rhombohedral double perovskite NiLa2MnO6 | DFT (PBEsol) | formation energy -2.54 eV per atom
orthorhombic InCuGeS3 in Ama2 | r2SCAN meta-GGA | hole mass (harmonic mean over directions) 0.924 m_e
orthorhombic FeIr3Ni2 in Cmmm | DFT (PBEsol) | magnetic moment 0.43 μB per atom
hexagonal EuNi2Ga in P63/mmc | HISS | magnetic moment 1.83 μB per atom
L21 MnIr2Ga | MACE-MPA-0 (machine-learned potential) | longitudinal speed of sound in a polycrystal 4.664 km/s | transverse speed of sound in a polycrystal 2.118 km/s | elastic Debye temperature 294.5 K
tetragonal Ni8Zn in I4/mmm, +2% [110] uniaxial strain | DFT (PBEsol) | volume 10.7 Å³ per atom
tetragonal Mg5Pd4Fe in P4/mmm | r2SCAN+SOC | magnetic moment 0.28 μB per atom
stannite copper zinc silicon sulfide | PET-OMat-S (machine-learned potential) | lowest optical phonon at the zone centre (negative if imaginary) 80.34 cm⁻¹
cubic Pd3Al in Pm-3m, lattice fixed to that of Pd3Sn | PET-OMAD-S (machine-learned potential) | bulk modulus 116 GPa
orthorhombic PdAuIn in Imma | DFT-LDA (remark: doubtful) | density of states within about 0.2 eV of the Fermi level 0.247 states/eV per atom
hexagonal Sc3YN2 in P63/mmc | r2SCAN meta-GGA | volume 16.9 Å³ per atom
rhombohedral TiNb2Ru4Al in R-3m, R-3m configuration, 50% heteroatomic pairs | HSE06 hybrid DFT (remark: doubtful: it includes the strain energy of another functional's geometry) | formation energy -0.79 eV per atom